Q: What does r2SCAN+rVV10 give for the band of the O-H stretch of OH bonded to Si (the lower in wavenumber of 2 such; one mode per cell) at the reacting site after the step O-H* + SiH2I2 → O-SiH2I* + HI on α-cristobalite SiO2(101) with 4.9 single silanols per nm² (1.6 nm² cell) (remark: the product may have lower forms)?
A: The average interatomic distance in the bonds that stretch is 0.967 Å and the Cartesian IFC between the bonded atoms in the bond direction is 46.8 eV/Å².

Q: What does rev-vdW-DF2 give for the band of the Si-H stretch of SiH2 bonded to two Si (2 modes per cell) at the reacting site before the step Si2H5* → SiH* + SiH4(g) (at two bonded surface atoms (Si-Si2H5 and Si-H)) on otherwise H-terminated Si(110) (1.3 nm² surface cell)?
A: The average interatomic distance in the bonds that stretch is 1.499 Å.